First-principles data

compound & theory & remark & migration barrier of the pair of substitutional Zr and a vacancy on Rh sites [eV] \\
\hline
lattice diffusion of Zr in fcc Rh & DFT (r2SCAN) & this method missed its lab check & 1.81 \\